Calculations on SnLiSe2 (Cm, No. 8) with G0W0 with the Wannier-Mott model (from r2SCAN) (remark: estimated for the indirect exciton, with the direct one at 2.50 eV, and with the binding by the Wannier-Mott model) yield a calculated Eg^opt (G0W0+BSE) of 2.36 eV.
Calculations on murchisite (Cr5S6) (P-31c, No. 163) with DFT (r2SCAN) yield a B0 of 82 GPa.
Calculations on CoFe4Th (P-6m2, No. 187) with DFT (r2SCAN) yield a highest magnetic moment on any atom of 2.73 μB, a magnetic polarization J of 1.39 T, a magnitude of the spin polarisation P at the Fermi energy of 55.6 % and an E(lowest non-FM order) − E(FM) of 90 meV per magnetic atom.
Calculations on the (010) surface of AgZnInTe3 (Cm) with r2SCAN+rVV10 yield a surface formation energy of 0.39 J/m2.
Calculations on In2Rb2As2O (P63/mmc, No. 194) with r2SCAN+rVV10 yield a magnetization M of 0.00 μB per atom.
With G0W0@HSE06, we obtain for cubic Sn2K2O3 a smallest direct quasiparticle gap from G0W0 on top of HSE06 of 2.73 eV and an excess of the smallest direct quasiparticle bandgap over the fundamental one in one-shot GW from HSE06 of 0.04 eV.
Calculations on the (103) face of Ta2La2BaN6 (I4/mmm, No. 139) with DFT (r2SCAN) yield a surface formation energy of 1.04 J/m2.
With hybrid DFT (HSE06), we obtain for MgBe2N2 (P-3m1) a calculated Eg of 5.40 eV.
With r2SCAN, at 300 K with vibrations, we obtain for Fe13Co3 (P4/mmm) a vibrationally corrected r²SCAN volume at 300 K of 11.64 Å³/atom.
With DFT (r2SCAN), we obtain for V3LiO6 (R3, No. 146) a crystal density of 4.45 g/cm3, a decomposition energy ΔEd (compound minus competing phases) of 34 meV per atom and a cohesive energy of the solid of 5.87 eV/atom.
With optB86b-vdW, we obtain for Hf2CSb (P63/mmc, No. 194) an average volume per atom of 17.2 Å³/atom.
With AFQMC on cohesion (against r2SCAN+rVV10), we obtain for Ga2SbAs (I-42d) a change in cohesive energy on going from DFT to auxiliary-field QMC of -0.05 eV/atom.